Calculated properties

cubic CdSe (cadmium(II) selenide) in #216, intrinsic stacking fault (ISF) on (111) by r²SCAN -> excess volume per unit fault area, ΔV/A 0.003 angstrom, electron potential-energy step across the fault, towards the cation face 0.054 eV
AlN(0001), with NH2 on three in four of the top Al atoms and NH3 on the rest, acetylacetone (enol) adsorbed, 1.00 nm² cell by transition-state theory on rev-vdW-DF2//r²SCAN+rVV10 (remark: not checked against measurements; the polar slab has an unscreened field) -> Ea(molecular desorption, 250 °C) in the Arrhenius rate law 0.42 eV, 150 °C rate constant for desorption as the intact molecule, as log10(k/s⁻¹) 11.8, 250 °C rate constant for desorption as the intact molecule, as log10(k/s⁻¹) 12.8
shorted capacitor of polar (Pca21) Hf0.5Zr0.5O2 (001) on W(110) and under Mo(110), 8 cation planes thick, ordered alloy, bcc W and bcc Mo strained to fit the film, abrupt single-domain model, polarization counted from cubic fluorite, polarized away from the top interface by PBEsol on r²SCAN+rVV10 geometries (remark: not checked against measurements; sensitive to the k-mesh) -> out-of-plane internal field E_int in the film (positive if parallel to the polarization) 0.7 MV/cm
Ti(CH3)Cl2 adspecies on the Si termination of C54 TiSi2(111) by RPBE//rev-vdW-DF2 (remark: the same calculation in rev-vdW-DF2 missed its lab check; a pose that displaces a surface atom is lower) -> ΔE_form (ref. Ti(s), CH4(g), HCl(g), H2(g)) -1.55 eV
clean Ru(0001) surface, tetrakis(ethylmethylamido)hafnium adsorbed on a full inhibitor layer of aniline (bound by aniline → C6H6N* + ½ H2; 1.9 per nm²), A = 1.57 nm² per cell by transition-state theory on optB88-vdW//r²SCAN+rVV10 (remark: not checked against measurements; with estimated vibrations) -> Ea(molecular desorption, 250 °C) in the Arrhenius rate law 1.25 eV, 150 °C rate constant for desorption as the intact molecule, as log10(k/s⁻¹) 5.5, 250 °C rate constant for desorption as the intact molecule, as log10(k/s⁻¹) 8.4, 350 °C rate constant for desorption as the intact molecule, as log10(k/s⁻¹) 10.3
Ta3N5 with an amorphous structure, reaction Ta-N + H2O → Ta-OH + H-N of one molecule with one Ta-N bond, at a typical 2.17 Å bond making Ta–N–Ta angles of 98° and 100°, target Ta bonded to 7 N, leaving N to 3 Ta by r²SCAN on r²SCAN+rVV10 geometries (remark: the same calculation in r2SCAN+rVV10 missed its lab check on reaction energies; a learned potential made the glass; other bonds change too; the search is unsure in glasses with a metal; the molecule falls apart with no barrier; the attacked bond doesn't fully break) -> energy of reaction from the separated gas molecule and glass, negative when energetically favored -0.84 eV
tetragonal ZrO2 in P42/nmc with non-compensating O vacancies at 1.56% of the O sites, clamping: polar-phase (111) plane at 0% biaxial strain, orientation: lowest in energy for this phase, cell: Zr32O63 by r²SCAN (remark: the same calculation in r2SCAN+rVV10 missed its lab check) -> εr^S (static, mean) 55.9, strain-clamped static relative permittivity normal to the film, c axis at about 55° to the normal 57.4, minimum principal static dielectric constant (clamped, constant strain) 18.1, middle principal static relative permittivity at fixed strain 71.5, maximum principal static dielectric constant, strain-clamped 78.1
a-InGaZnO (In:Ga:Zn = 4:1:1), 102 O atoms, quenched structure 3, no defects by LAK on r²SCAN geometries (remark: such values missed their lab check; a learned potential made the glass) -> mean absolute C_Q(¹⁷O) (all sites) 3.02 MHz, mean absolute ¹⁷O C_Q of the 34 OM3 sites (M = metal) 4.38 MHz, mean absolute ¹⁷O C_Q of the 67 OM4 sites (M = metal) 2.36 MHz